crystal; space group; case; functional; remark; result
Ta3Pd2; I4/mmm; -; DFT-PBEsol; -; volume 16.4 Å3/atom
CSi7; No. 115; -3% uniaxial deformation along [110]; GFN1-xTB (tight binding); -; "mean density of states in a window of roughly ±0.2 eV centred on EF 0.043 states/eV per atom; energy relative to the unstrained structure 5.497 meV per atom; longitudinal stress in uniaxial tension (+) or compression (−) -2.985 GPa"
Cd3Zn2Te4Se; No. 8; P = 1.5 GPa; SG4; -; calculated smallest direct gap 0.675 eV
Cd3Zn2Te5; I-4m2; -; DFT (r2SCAN); -; E_form -0.55 eV per atom
Tl2WBr6; No. 225; biaxial ε∥ = -1%, (111) plane; hybrid DFT (HSE06); doubtful: the cell isn't fully relaxed; calculated bandgap 0.23 eV
Ti5Nb4Ir; No. 123; -; r2SCAN-L; -; E_form -0.14 eV per atom
SrAg4Zn; P-6m2; +3% biaxial strain in the (0001) plane; DFT-PBEsol; -; volume 21.1 Å3/atom
BaIrGeO6; No. 149; -; DFT (LDA); doubtful: it includes the strain energy of another functional's geometry; E_form -1.85 eV per atom
Cr2Mn; No. 12; biaxial ε∥ = +3%, (010) plane; MEAM (force field); -; "energy relative to the unstrained structure 14.66 meV per atom; mean in-plane stress σ∥ (positive = tensile) 5.283 GPa"
Zr2PdMn3Al2; No. 156; biaxial ε∥ = +0.8%, (10-10) plane; hybrid DFT (HSE06); -; calculated bandgap 0.00 eV
Ni2MoGe2Si4; No. 21; -; mBEEF; -; calculated bandgap 0.00 eV
In3GaP4; Amm2; +1.5% biaxial strain in the (001) plane; DFT-PBEsol; without LO-TO splitting; ω_max(Γ) 334 1/cm
InGaB2N4; I-42m; -; DD-r2SCANH; -; calculated bandgap 3.67 eV
BaHfP2; No. 129; -; hybrid DFT (HSE06); -; calculated bandgap 0.00 eV
mawsonite (Cu6Fe2SnS8); -; biaxial ε∥ = +1.5%, (001) plane; hybrid DFT (HSE06); "not the ground state; doubtful: the run may have ended in a false, metastable or unconverged electronic or spin state"; total magnetic moment per atom 0.44 μB per atom
Nb3Ru4Ti; No. 139; -; DFT (r2SCAN); -; "single-crystal elastic constant C33 324.1 GPa; single-crystal elastic constant C44 77.31 GPa; VRH Poisson's ratio 0.348; vL (polycrystal) 5.992 km/s; transverse sound velocity vt of the polycrystalline aggregate 2.889 km/s; Debye temperature derived from elastic moduli 388.3 K"
Zr2AgNi3In2; No. 115; -; hybrid DFT (HSE06); -; volume 16.4 Å3/atom
Ru3Co3Ni; No. 107; -; DFT (r2SCAN); -; total magnetic moment per atom 1.22 μB per atom
Mg2ZrCu; No. 123; -; EAM (force field); -; bulk modulus B0 98 GPa
Sb4Se3; No. 166; -; HSE06+D3(BJ); -; E_form -0.18 eV per atom
PtSeO4; No. 63; P = 2.5 GPa; DFT (LDA); -; volume 11.0 Å3/atom
W3BC3; No. 44; -; BEEF-vdW; -; mean density of states in a window of roughly ±0.2 eV centred on EF 0.509 states/eV per atom
CoAg2Cu2Al5; No. 8; -; DFT (r2SCAN); -; E_form -0.15 eV per atom
CuAlSSe; P1; P1 order with 58% unlike pairs; hybrid DFT (HSE06); -; E_form -0.89 eV per atom
HgZn3S4; P3m1; +2% biaxial strain in the (0001) plane; TASK; -; harmonic mean of the directional hole effective masses 0.584 m_0
Mn3Co4Pt; No. 115; -; DFT (r2SCAN); doubtful; volume 12.5 Å3/atom
LuCu2Ni2In; No. 115; -; DFT-PBEsol; -; mean density of states in a window of roughly ±0.4 eV centred on EF 0.614 states/eV per atom
NbRuGe; No. 187; -; hybrid DFT (HSE06); -; calculated bandgap 0.00 eV
WC-type RuB; -; +0.8% uniaxial deformation along [11-20]; OFR2; -; volume 10.1 Å3/atom
NiGe4; No. 152; -; SevenNet-l3i5 (machine-learned potential); -; bulk modulus B0 85 GPa
Ni2CoCuIn2; No. 156; -; DFT-PBEsol; -; "mean density of states in a window of roughly ±0.2 eV centred on EF 0.647 states/eV per atom; spin polarization near the Fermi level -8.55 %; maximum local spin moment 0.666 Bohr magnetons"
InSb4Te7; No. 164; biaxial ε∥ = -1.6%, (0001) plane; r2SCAN+D3(BJ); -; εzz (z normal to the (0001) plane) 1.722 %